Simulation summary

- single gas-phase pair of neutral Ca and V atoms, collision: head-on, energy: CM frame, electronic state: lowest found: scalar-relativistic CCSD(T) (remark: not checked against measurements; less sure, as one determinant describes the pair poorly) minimum interatomic separation R_min in a collision at 1 eV 2.223 Å, minimum interatomic separation R_min in a collision at 3 eV 1.824 Å